We ran r2SCAN on Cs3Re4O16P3 [P-43m] and found that its size of the Re NMR quadrupolar coupling CQ is 498 MHz, its highest Re NQR frequency is 147 MHz, its EFG tensor eigenvalue Vzz for P is -1.08 ×10²¹ V/m² and its quadrupole asymmetry parameter for phosphorus is 0.17.
We ran r2SCAN on Hf4SbAs2P [P-6m2] and found that its size of the As NMR quadrupolar coupling CQ is 17.6 MHz, its highest As NQR frequency is 8.81 MHz, its EFG tensor eigenvalue Vzz for P is -1.00 ×10²¹ V/m² and its quadrupole asymmetry parameter for phosphorus is 0.00.